| Compound | System | Functional | Remark | Result |
|---|---|---|---|---|
| the aqueous cleavage of the Sn-O bond of Sn(OH)3-OSn(OH)3 (a cluster model of SnO2) by acetic acid | 3 further explicit waters, etchant at 1 mol/L, a path on which the metal first binds the new group | ωB97M-V/SMD//B3LYP-D4 | this method missed its lab check; includes the metal's uptake of water; the metal may hold too few waters; forms with a further bridge, which can be much lower, were left out | Gibbs free energy of the reactant complex relative to the separated reactants at 25 °C -81.5 kJ mol⁻¹; Gibbs energy of activation Δ‡G for TS1 measured from the isolated reactants (formation of the Sn-O bond, 25 °C) -65.7 kJ mol⁻¹; Gibbs free energy change from the separated reactants to the bond-intact intermediate bearing a new non-water ligand on the metal center at 25 °C -108.5 kJ mol⁻¹; G_rel of transition state 2 (H transfer and Sn–O bond rupture, 25 °C, zero at the isolated reactants) -62.8 kJ mol⁻¹; Gibbs free energy of the product complex relative to the separated reactants at 25 °C -93.2 kJ mol⁻¹ |
| Si-Ge bond breaking by OH⁻(aq) in SiGe modeled as a Si(GeH3)(SiH3)(OH)-GeH3 cluster | with 3 extra explicit water molecules and 1 M etchant, via an associative route | r2SCAN-D4/SMD//B3LYP-D4 | this method missed its lab check | Gibbs free energy of the reactant complex relative to the separated reactants at 25 °C -20.4 kJ mol⁻¹; Gibbs energy of activation Δ‡G for TS1 measured from the isolated reactants (formation of the Si-O bond, 25 °C) 40.5 kJ mol⁻¹; ΔG of the first intermediate (adduct) vs. separated reactants at 25 °C 3.2 kJ mol⁻¹; ΔG of the second intermediate vs. separated reactants (bond broken, new group bound to the center, 25 °C) -17.3 kJ mol⁻¹; Gibbs free energy of TS3 (H transfer) relative to the separated reactants at 25 °C -14.6 kJ mol⁻¹; Gibbs free energy of the product complex relative to the separated reactants at 25 °C -78.7 kJ mol⁻¹ |
| aqueous cleavage of the Si-O bond of Si(OSiH3)2(O⁻)-OSiH3 (a cluster model of SiO2 in an alkali) by water | 3 additional explicit water molecules, pure water, associative mechanism | LC-ωPBE-D3(BJ)/SMD//B3LYP-D4 | this method missed its lab check | Gibbs free energy of the reactant complex relative to the separated reactants at 25 °C -23.4 kJ mol⁻¹; relative Gibbs energy of TS1 (Si-O bond forming and H transfer, 25 °C, separated reactants taken as zero) 51.3 kJ mol⁻¹; ΔG(separated reactants → intermediate adduct) at 25 °C 5.1 kJ mol⁻¹; Gibbs energy of the Si–O cleavage transition state (TS2) at 25 °C measured from the reactants at infinite separation 34.9 kJ mol⁻¹; Gibbs free energy of the product complex relative to the separated reactants at 25 °C -11.5 kJ mol⁻¹ |
| hydrolysis by water of the Si-Si bond of SiH3-SiH3 in aqueous solution (cluster model of silicon) | 4 additional explicit water molecules, pure water, associative mechanism | LC-ωPBE-D3(BJ)/SMD//B3LYP-D4 | this method missed its lab check | Gibbs free energy of the reactant complex relative to the separated reactants at 25 °C 22.7 kJ mol⁻¹; ΔG of the first intermediate (adduct) vs. separated reactants at 25 °C 118.8 kJ mol⁻¹; Gibbs free energy of TS2 (Si–Si bond cleavage) relative to the separated reactants at 25 °C 137.6 kJ mol⁻¹; ΔG of the second intermediate vs. separated reactants (bond broken, new group bound to the center, 25 °C) 124.9 kJ mol⁻¹; free energy of the third transition state (2 hydrogen transfers) relative to the isolated reactants at 25 °C 125.2 kJ mol⁻¹; Gibbs free energy of the product complex relative to the separated reactants at 25 °C -42.8 kJ mol⁻¹ |
| the aqueous oxidation of the Si-C bond of Si(OH)F2-CH3 (a cluster model of a low-k organosilicate) by H2SO5 | 3 further explicit waters, etchant at 1 mol/L, its parts already together, multistep oxidation | ωB97M-V/SMD//B3LYP-D4 | this method missed its lab check | Gibbs free energy of the reactant complex relative to the separated reactants at 25 °C 19.1 kJ mol⁻¹; Gibbs free energy of the first transition state (Si-O bond formation and 2 H transfers) relative to the separated reactants at 25 °C 61.5 kJ mol⁻¹; ΔG(separated reactants → intermediate adduct) at 25 °C 61.1 kJ mol⁻¹; Gibbs free energy of the product complex relative to the separated reactants at 25 °C -314.7 kJ mol⁻¹ |
| the aqueous cleavage of the Ta-O bond of TaO(OH)2-OTaO(OH)2 (a cluster model of Ta2O5) by H3PO4 | 1 further explicit water, etchant at 1 mol/L, a path on which the metal first binds the new group | ωB97M-V/C-PCM//B3LYP-D4 | this method missed its lab check; includes the metal's uptake of water; the metal may hold too few waters; forms with a further bridge, which can be much lower, were left out | Gibbs free energy of the reactant complex relative to the separated reactants at 25 °C -44.7 kJ mol⁻¹; Gibbs free energy at 25 °C of intermediate Int1 (after the metal binds a new ligand other than water, before bond cleavage) referenced to the infinitely separated reactants -101.5 kJ mol⁻¹; Gibbs free energy of TS2 (Ta–O bond formation with H transfer) relative to the separated reactants at 25 °C -96.0 kJ mol⁻¹; relative Gibbs energy ΔG of INT2 (bond uncleaved, incoming non-water group bound to the metal, 25 °C, separated reactants as zero) -125.7 kJ mol⁻¹; Gibbs free energy of TS3 (Ta-O bond cleavage) relative to the separated reactants at 25 °C -48.1 kJ mol⁻¹; Gibbs free energy of the product complex relative to the separated reactants at 25 °C -46.4 kJ mol⁻¹ |
| aqueous cleavage of the Si-Si bond of SiH(OH)-Si on an edge of a ten-atom silicon cage capped with H, as on a (100) face (a cluster model of silicon), by F⁻ with NH4⁺ | 3 additional explicit water molecules, 1 M preassociated etchant, associative pathway | ωB97M-V/C-PCM//B3LYP-D4 | this method missed its lab check | Gibbs free energy of the reactant complex relative to the separated reactants at 25 °C 17.7 kJ mol⁻¹; Gibbs energy of activation Δ‡G for TS1 measured from the isolated reactants (formation of the Si-F bond, 25 °C) 43.6 kJ mol⁻¹; ΔG of the first intermediate (adduct) vs. separated reactants at 25 °C 28.7 kJ mol⁻¹; Gibbs free energy of TS2 (Si–Si bond cleavage) relative to the separated reactants at 25 °C 42.6 kJ mol⁻¹; ΔG of the second intermediate vs. separated reactants (bond broken, new group bound to the center, 25 °C) 32.4 kJ mol⁻¹; Gibbs free energy of TS3 (H transfer) relative to the separated reactants at 25 °C 41.7 kJ mol⁻¹ |
| reaction in which HO2⁻ in water oxidizes the silicon–silicon bond of the Si model cluster SiF3-SiH2F | explicit solvation by 3 extra waters, 1 molar etchant, oxidation in more than one elementary step | ωB97M-V/SMD//B3LYP-D4 | this method missed its lab check | Gibbs free energy of the reactant complex relative to the separated reactants at 25 °C 12.2 kJ mol⁻¹; Gibbs free energy of the first transition state (Si-O bond formation and 2 H transfers) relative to the separated reactants at 25 °C 13.6 kJ mol⁻¹; ΔG of the first intermediate (adduct) vs. separated reactants at 25 °C -83.1 kJ mol⁻¹; Gibbs energy of the second transition state relative to the separated reactants (Si-O forms, Si-O breaks and H transfer, 25 °C) -36.1 kJ/mol; relative Gibbs free energy of intermediate 2 vs. separated reactants, target bond still intact, at 25 °C -71.5 kJ mol⁻¹; Gibbs energy of the third transition state relative to the separated reactants (Si-O forming, Si-Si breaking, O-O breaking and H transfer, 25 °C) -42.0 kJ mol⁻¹ |
| Si(NH2)3-NH2 + HF reaction in water (Si–N bond breaking, silicon nitride cluster model) | with 2 extra explicit water molecules and 1 M etchant, via an associative route | r2SCAN-D4/SMD//B3LYP-D4 | this method missed its lab check | Gibbs free energy of the reactant complex relative to the separated reactants at 25 °C -11.7 kJ mol⁻¹; Gibbs energy of activation Δ‡G for TS1 measured from the isolated reactants (formation of the Si-F bond, 25 °C) -0.1 kJ mol⁻¹; ΔG of the first intermediate (adduct) vs. separated reactants at 25 °C -54.3 kJ mol⁻¹; relative Gibbs energy of the adduct INT2 (25 °C, separated reactants as zero) -54.0 kJ mol⁻¹; Gibbs energy of the Si–N cleavage transition state (TS2) at 25 °C measured from the reactants at infinite separation -36.6 kJ mol⁻¹; Gibbs free energy of the product complex relative to the separated reactants at 25 °C -102.7 kJ mol⁻¹ |
| the aqueous cleavage of the Si-O bond of Si(SiH3)3-OH (a cluster model of silicon) by water (helped by H3PO4) | 3 further explicit waters, etchant at 1 mol/L, direct path with no adduct | ωB97M-V/C-PCM//B3LYP-D4 | this method missed its lab check | Gibbs free energy of the reactant complex relative to the separated reactants at 25 °C 21.9 kJ mol⁻¹; ΔG‡ relative to separated reactants (Si-O forming, Si-O breaking, 2 H transfers, 25 °C) 80.2 kJ mol⁻¹; Gibbs free energy of the product complex relative to the separated reactants at 25 °C 23.0 kJ mol⁻¹ |
| aqueous-phase Zn–O bond scission by H3PO4 in the Zn(OH)(H2O)2–OIn(OH)2(H2O) cluster model of In-, Ga-, Zn- or Sn-based oxides (IGZO, ITO, etc.) | 3 extra explicit H2O, [etchant] = 1 M, incoming ligand coordinates to the metal first | ωB97M-V/SMD//B3LYP-D4 | this method missed its lab check; includes the metal's uptake of water; the metal may hold too few waters; forms with a further bridge, which can be much lower, were left out | Gibbs free energy of the reactant complex relative to the separated reactants at 25 °C -73.4 kJ mol⁻¹; Gibbs energy of activation Δ‡G for TS1 measured from the isolated reactants (formation of the Zn-O bond, 25 °C) -65.9 kJ mol⁻¹; Gibbs free energy change from the separated reactants to the bond-intact intermediate bearing a new non-water ligand on the metal center at 25 °C -87.0 kJ mol⁻¹; G_rel of transition state 2 (H transfer and Zn–O bond rupture, 25 °C, zero at the isolated reactants) -54.4 kJ mol⁻¹ |
| the aqueous cleavage of the Y-O bond of Y(OH)F(H2O)-OY(OH)2(H2O) (a cluster model of Y2O3) by F⁻ | 3 further explicit waters, etchant at 1 mol/L, a path on which the metal first binds the new group | LC-ωPBE-D3(BJ)/SMD//B3LYP-D4 | this method missed its lab check; includes the metal's uptake of water; the metal may hold too few waters; forms with a further bridge, which can be much lower, were left out | Gibbs free energy of the reactant complex relative to the separated reactants at 25 °C -49.6 kJ mol⁻¹; Gibbs energy of activation Δ‡G for TS1 measured from the isolated reactants (formation of the Y-F bond, 25 °C) -23.6 kJ mol⁻¹; Gibbs free energy of the product complex relative to the separated reactants at 25 °C -35.4 kJ mol⁻¹ |
| Si–N bond cleavage in Si(CH3)2(NH2)-NHSiH3 (SiCN cluster model) by HF with HCl in aqueous solution | 3 additional explicit water molecules, 1 M preassociated etchant, associative pathway | ωB97M-V/SMD//B3LYP-D4 | this method missed its lab check | Gibbs free energy of the reactant complex relative to the separated reactants at 25 °C -46.5 kJ mol⁻¹; Gibbs free energy of the first transition state (Si-F bond formation and 3 H transfers) relative to the separated reactants at 25 °C -12.6 kJ mol⁻¹; ΔG of the first intermediate (adduct) vs. separated reactants at 25 °C -39.6 kJ mol⁻¹; relative Gibbs energy of the adduct INT2 (25 °C, separated reactants as zero) -79.6 kJ mol⁻¹; Gibbs free energy of the product complex relative to the separated reactants at 25 °C -103.6 kJ mol⁻¹ |
| the aqueous cleavage of the Si-N bond of Si(CH2SiH3)(OH)2-NHSiH3 (a cluster model of SiCN) by OH⁻ with N(CH3)4⁺ | 3 further explicit waters, etchant at 1 mol/L, its parts already together, associative path | r2SCAN-D4/SMD//B3LYP-D4 | this method missed its lab check | Gibbs free energy of the reactant complex relative to the separated reactants at 25 °C -17.9 kJ mol⁻¹; Gibbs energy of activation Δ‡G for TS1 measured from the isolated reactants (formation of the Si-O bond, 25 °C) 41.9 kJ mol⁻¹; ΔG of the first intermediate (adduct) vs. separated reactants at 25 °C 23.2 kJ mol⁻¹; Gibbs free energy of the second transition state (H transfer) relative to the separated reactants at 25 °C 46.4 kJ mol⁻¹; relative Gibbs energy of the adduct INT2 (25 °C, separated reactants as zero) 45.3 kJ mol⁻¹; Gibbs free energy of TS3 (Si-N bond cleavage) relative to the separated reactants at 25 °C 48.0 kJ mol⁻¹ |
| cleavage of the Ge-H bond in Ge(GeH3)3-H (Ge cluster model) by aqueous NH2O⁻ | extra explicit H2O: 3, etchant: 1 mol/L, pathway: direct, no adduct | PBE0-D3(BJ)/SMD//B3LYP-D4 | this method missed its lab check | Gibbs free energy of the reactant complex relative to the separated reactants at 25 °C 25.0 kJ mol⁻¹; Gibbs energy of the activated complex minus that of the isolated reactants at 25 °C (Ge–O formation and Ge–H rupture with transfer of hydrogen) 121.6 kJ mol⁻¹; Gibbs free energy of the product complex relative to the separated reactants at 25 °C 49.0 kJ mol⁻¹ |
| HF-induced rupture of the Si-O linkage in the Si(CH2NH2)(OH)2-OSiH3 cluster (a model of a low-k film or a silane monolayer) in aqueous solution | with 3 extra explicit water molecules and 1 M etchant, via an associative route | ωB97M-V/SMD//B3LYP-D4 | this method missed its lab check | Gibbs free energy of the reactant complex relative to the separated reactants at 25 °C -32.6 kJ mol⁻¹; Gibbs energy of activation Δ‡G for TS1 measured from the isolated reactants (formation of the Si-F bond, 25 °C) -8.5 kJ mol⁻¹; ΔG(separated reactants → intermediate adduct) at 25 °C -25.1 kJ mol⁻¹; Gibbs energy of the Si–O cleavage transition state (TS2) at 25 °C measured from the reactants at infinite separation 14.8 kJ mol⁻¹; Gibbs free energy of the product complex relative to the separated reactants at 25 °C -8.5 kJ mol⁻¹ |
| the aqueous cleavage of the Si-B bond of SiH2(OH)-BH3⁻ (a cluster model of boron-doped silicon) by F⁻ with NH4⁺ | 3 further explicit waters, etchant at 1 mol/L, its parts already together, direct path with no adduct | ωB97M-V/SMD//B3LYP-D4 | this method missed its lab check | Gibbs free energy of the reactant complex relative to the separated reactants at 25 °C 24.2 kJ mol⁻¹; ΔG‡(TS1) vs. separated reactants, 2 H transfers, 25 °C 125.7 kJ mol⁻¹; ΔG(IM1) vs. separated reactants (bond intact, 25 °C) 58.2 kJ mol⁻¹; relative Gibbs energy of TS2 (2 H transfers, 25 °C, separated reactants = 0) 69.8 kJ mol⁻¹; relative Gibbs free energy of intermediate 2 vs. separated reactants, target bond still intact, at 25 °C 53.3 kJ mol⁻¹; Gibbs energy of the third transition state relative to the separated reactants (Si-F forms and Si-B breaks, 25 °C) 60.5 kJ/mol |
| In-N bond cleavage of In(NH2)2(NH3)-NHIn(NH2)2(NH3) by aqueous H2O2 on a path conserving the O-O bond of H2O2, with In(NH2)2(NH3)-NHIn(NH2)2(NH3) a cluster model of InN | 3 extra explicit H2O, [etchant] = 1 M, incoming ligand coordinates to the metal first | ωB97M-V/C-PCM//B3LYP-D4 | this method missed its lab check; includes the metal's uptake of water; the metal may hold too few waters; forms with a further bridge, which can be much lower, were left out | Gibbs free energy of the reactant complex relative to the separated reactants at 25 °C -168.1 kJ mol⁻¹; Gibbs energy of activation Δ‡G for TS1 measured from the isolated reactants (formation of the In-O bond, 25 °C) -154.1 kJ mol⁻¹; Gibbs free energy change from the separated reactants to the bond-intact intermediate bearing a new non-water ligand on the metal center at 25 °C -189.0 kJ mol⁻¹; Gibbs energy of the In–N cleavage transition state (TS2) at 25 °C measured from the reactants at infinite separation -140.2 kJ mol⁻¹; Gibbs free energy of the product complex relative to the separated reactants at 25 °C -166.5 kJ mol⁻¹ |
| aqueous etch step in which water breaks the Ge-O bond of Ge(OH)3-OSiH3 (cluster model for SiGe oxide) | associative path, 1 extra explicit water, pure water | r2SCAN-D4/SMD//B3LYP-D4 | this method missed its lab check | Gibbs free energy of the reactant complex relative to the separated reactants at 25 °C 11.7 kJ mol⁻¹; ΔG(separated reactants → intermediate adduct) at 25 °C 24.4 kJ mol⁻¹; Gibbs free energy of TS2 (Ge–O bond cleavage with 2 H transfers) relative to the separated reactants at 25 °C 62.3 kJ mol⁻¹; Gibbs free energy of the product complex relative to the separated reactants at 25 °C 19.5 kJ mol⁻¹ |
| Ga-N bond breaking by H2O in the water-solvated GaCl2(H2O)-NHGa(OH)2(H2O) cluster model of GaN | +3 explicit H2O, pure H2O, hydrolysis | PBE0-D3(BJ)/SMD//B3LYP-D4 | this method missed its lab check; includes the metal's uptake of water; the metal may hold too few waters; forms with a further bridge, which can be much lower, were left out | Gibbs free energy of the reactant complex relative to the separated reactants at 25 °C -4.0 kJ mol⁻¹; Gibbs free energy of activation for Ga–N bond cleavage at 25 °C relative to the separated reactants 49.3 kJ mol⁻¹; Gibbs free energy of the product complex relative to the separated reactants at 25 °C -28.7 kJ mol⁻¹ |
| water-induced Si–Si bond scission in the Si(SiH3)(OH)2-SiH3 cluster model of silicon in aqueous solution | adduct-free direct route in pure H₂O, 2 explicit waters in addition to the reactants | ωB97M-V/SMD//B3LYP-D4 | this method missed its lab check | Gibbs free energy of the reactant complex relative to the separated reactants at 25 °C 10.1 kJ mol⁻¹; Gibbs energy at 25 °C of transition state 1 (Si–O formation with Si–Si scission) with respect to the infinitely separated reactants 96.1 kJ mol⁻¹; Gibbs free energy change from the separated reactants to the bond-cleaved intermediate bearing a new group on the central atom at 25 °C 86.3 kJ mol⁻¹; Gibbs free energy of the second transition state (H transfer) relative to the separated reactants at 25 °C 90.3 kJ mol⁻¹; Gibbs free energy of the product complex relative to the separated reactants at 25 °C -98.4 kJ mol⁻¹ |
| cleavage of the Zr–O bond by HF in water for the Zr(OH)F2-OZr(OH)3 cluster model of ZrO2 | 3 extra explicit H2O, [etchant] = 1 M, incoming ligand coordinates to the metal first | ωB97M-V/C-PCM//B3LYP-D4 | this method missed its lab check; includes the metal's uptake of water; the metal may hold too few waters; forms with a further bridge, which can be much lower, were left out | Gibbs free energy of the reactant complex relative to the separated reactants at 25 °C -120.6 kJ mol⁻¹; relative Gibbs energy of TS1 (Zr-F bond forming and H transfer, 25 °C, separated reactants taken as zero) -114.0 kJ mol⁻¹; Gibbs free energy at 25 °C of intermediate Int1 (after the metal binds a new ligand other than water, before bond cleavage) referenced to the infinitely separated reactants -198.2 kJ mol⁻¹; Gibbs free energy of the second transition state (H transfer) relative to the separated reactants at 25 °C -145.8 kJ mol⁻¹; relative Gibbs energy ΔG of INT2 (bond uncleaved, incoming non-water group bound to the metal, 25 °C, separated reactants as zero) -196.7 kJ mol⁻¹; Gibbs free energy of TS3 (Zr-O bond cleavage) relative to the separated reactants at 25 °C -133.3 kJ mol⁻¹ |
| aqueous cleavage of the Si-As bond of SiH2(OH)-AsH2 (a cluster model of arsenic-doped silicon) by HF with H3O⁺ | 3 additional explicit water molecules, 1 M preassociated etchant, associative pathway | LC-ωPBE-D3(BJ)/SMD//B3LYP-D4 | this method missed its lab check | Gibbs free energy of the reactant complex relative to the separated reactants at 25 °C 21.8 kJ mol⁻¹; Gibbs free energy of the first transition state (Si-F bond formation and 3 H transfers) relative to the separated reactants at 25 °C 51.3 kJ mol⁻¹; ΔG of the first intermediate (adduct) vs. separated reactants at 25 °C 17.2 kJ mol⁻¹; Gibbs free energy of the second transition state (H transfer) relative to the separated reactants at 25 °C 44.0 kJ mol⁻¹; relative Gibbs energy of the adduct INT2 (25 °C, separated reactants as zero) 8.3 kJ mol⁻¹; Int3 adduct free energy vs. free reactants (25 °C) 20.1 kJ mol⁻¹ |
| HCl-mediated Ge–O bond cleavage in Ge(GeH3)3–OGeH3 in water, a cluster model of germanium's native oxide | 3 additional explicit water molecules, 1 M preassociated etchant, associative pathway | ωB97M-V/SMD//B3LYP-D4 | this method missed its lab check | Gibbs free energy of the reactant complex relative to the separated reactants at 25 °C 5.4 kJ mol⁻¹; ΔG(separated reactants → intermediate adduct) at 25 °C -13.7 kJ mol⁻¹; Gibbs free energy of the product complex relative to the separated reactants at 25 °C -16.6 kJ mol⁻¹ |
| the aqueous cleavage of the Si-O bond of Si(OH)F2-OH by HF with HCl | 3 further explicit waters, etchant at 1 mol/L, its parts already together, associative path | ωB97M-V/SMD//B3LYP-D4 | this method missed its lab check | Gibbs free energy of the reactant complex relative to the separated reactants at 25 °C 16.2 kJ mol⁻¹; relative Gibbs energy of TS1 (Si-F bond forming and H transfer, 25 °C, separated reactants taken as zero) 39.7 kJ mol⁻¹; ΔG of the first intermediate (adduct) vs. separated reactants at 25 °C 13.8 kJ mol⁻¹; Gibbs free energy of the second transition state (H transfer) relative to the separated reactants at 25 °C 27.4 kJ mol⁻¹; relative Gibbs energy of the adduct INT2 (25 °C, separated reactants as zero) 4.8 kJ mol⁻¹; Gibbs free energy of TS3 (Si-O bond cleavage) relative to the separated reactants at 25 °C 18.9 kJ mol⁻¹ |
| the aqueous cleavage of the Si-O bond of Si(OSiH3)2F-OSiH3 (a cluster model of SiO2) by H3PO4 with H3O⁺ | 3 further explicit waters, etchant at 1 mol/L, its parts already together, associative path | ωB97M-V/SMD//B3LYP-D4 | this method missed its lab check | Gibbs free energy of the reactant complex relative to the separated reactants at 25 °C 27.5 kJ mol⁻¹; Gibbs energy of activation Δ‡G for TS1 measured from the isolated reactants (formation of the Si-O bond, 25 °C) 60.1 kJ mol⁻¹; ΔG of the first intermediate (adduct) vs. separated reactants at 25 °C 51.5 kJ mol⁻¹; Gibbs free energy of the second transition state (H transfer) relative to the separated reactants at 25 °C 63.3 kJ mol⁻¹; Gibbs free energy of TS3 (Si-O bond cleavage) relative to the separated reactants at 25 °C 69.0 kJ mol⁻¹ |
| Ge-H bond cleavage of cluster Ge(SiH3)3-H (SiGe model) by HF2⁻(aq) with NH4⁺(aq) | with 3 extra waters treated explicitly, 1 mol L⁻¹ preassembled etchant, direct pathway involving no adduct | PBE0-D3(BJ)/SMD//B3LYP-D4 | this method missed its lab check | Gibbs free energy of the reactant complex relative to the separated reactants at 25 °C 24.7 kJ mol⁻¹; Gibbs energy of the transition state relative to the separated reactants (2 Ge-F bonds form, Ge-H breaks and H transfer, 25 °C) 136.7 kJ/mol; Gibbs free energy of the product complex relative to the separated reactants at 25 °C 37.5 kJ mol⁻¹ |
| the aqueous cleavage of the Zr-O bond of Zr(OH)3-OZr(OH)3 (a cluster model of ZrO2) by water | 2 further explicit waters, in pure water, hydrolysis | ωB97M-V/SMD//B3LYP-D4 | this method missed its lab check; includes the metal's uptake of water; the metal may hold too few waters; forms with a further bridge, which can be much lower, were left out | Gibbs free energy of the reactant complex relative to the separated reactants at 25 °C -64.2 kJ mol⁻¹; Gibbs free energy of the product complex relative to the separated reactants at 25 °C -13.4 kJ mol⁻¹ |
| the aqueous cleavage of the Si-N bond of Si(OH)3-N(CH3)SiH3 (a cluster model of SiCN) by OH⁻ | 3 further explicit waters, etchant at 1 mol/L, associative path | LC-ωPBE-D3(BJ)/SMD//B3LYP-D4 | this method missed its lab check | Gibbs free energy of the reactant complex relative to the separated reactants at 25 °C -9.0 kJ mol⁻¹; Gibbs energy of activation Δ‡G for TS1 measured from the isolated reactants (formation of the Si-O bond, 25 °C) 53.8 kJ mol⁻¹; ΔG of the first intermediate (adduct) vs. separated reactants at 25 °C 28.4 kJ mol⁻¹; Gibbs free energy of the second transition state (H transfer) relative to the separated reactants at 25 °C 45.6 kJ mol⁻¹; relative Gibbs energy of the adduct INT2 (25 °C, separated reactants as zero) 25.5 kJ mol⁻¹; Gibbs free energy of TS3 (Si-N bond cleavage) relative to the separated reactants at 25 °C 40.0 kJ mol⁻¹ |
| aqueous reaction Si(NH2)3-NH2 + OH⁻ (Si–N scission, SiN_x cluster model) | 1 further explicit water, etchant at 1 mol/L, associative path | PBE0-D3(BJ)/SMD//B3LYP-D4 | this method missed its lab check; a structure keeps a stray imaginary mode; with so few waters the separated reactants lie too high, so the etchant seems too reactive | Gibbs free energy of the reactant complex relative to the separated reactants at 25 °C 20.4 kJ mol⁻¹ |
| the aqueous cleavage of the Si-N bond of Si(OH)3-NH2 (a cluster model of silicon nitride) by F⁻ | 6 further explicit waters, etchant at 1 mol/L, associative path | r2SCAN-D4/SMD//B3LYP-D4 | this method missed its lab check | Gibbs free energy of the reactant complex relative to the separated reactants at 25 °C -0.4 kJ mol⁻¹; Gibbs energy of activation Δ‡G for TS1 measured from the isolated reactants (formation of the Si-F bond, 25 °C) 28.2 kJ mol⁻¹; ΔG(separated reactants → intermediate adduct) at 25 °C -5.4 kJ mol⁻¹; Gibbs energy of the Si–N cleavage transition state (TS2) at 25 °C measured from the reactants at infinite separation -2.4 kJ mol⁻¹; Gibbs free energy of the product complex relative to the separated reactants at 25 °C -42.7 kJ mol⁻¹ |
| Ge(OH)3-OSiH3 + H3O⁺ acid hydrolysis reaction (aqueous, Ge-O cleavage, SiGe oxide cluster model) | 1 further explicit water, etchant at 1 mol/L, associative path | ωB97M-V/SMD//B3LYP-D4 | this method missed its lab check; with so few waters the separated reactants lie too high, so the etchant seems too reactive | Gibbs free energy of the reactant complex relative to the separated reactants at 25 °C 24.3 kJ mol⁻¹; ΔG of the first intermediate (adduct) vs. separated reactants at 25 °C 57.8 kJ mol⁻¹; relative Gibbs energy of the adduct INT2 (25 °C, separated reactants as zero) 41.2 kJ mol⁻¹; ΔG‡ for Ge-O cleavage with H transfer via TS3 measured from the separated reactants at 25 °C 50.3 kJ mol⁻¹; Gibbs free energy of the product complex relative to the separated reactants at 25 °C 40.6 kJ mol⁻¹ |